Crystal  System  Functional  Remark  Log10 of the uptake rate on oxidised Cu over that on SiO2 (250 °C)
Cu₂O(100) (native Cu oxide model, 5.6 bridging OH/nm²) vs. a-SiO₂ (4.1 OH/nm²)  initial uptake of MoCl5 after the inhibitor bis(dimethylamino)dimethylsilane (100 Pa; a full layer wherever it stays), precursor at 10 Pa  transition-state theory on optB88-vdW//r²SCAN+rVV10 (no better than guessing on published processes)  r2SCAN+rVV10 missed its lab check on sticking probabilities; first steps on ideal surfaces, not a film's selectivity; one patch of a glass that a learned potential made; the slab has a lower form; this approach missed its lab check on selectivity; uptake on oxidised Cu may be too high  6.6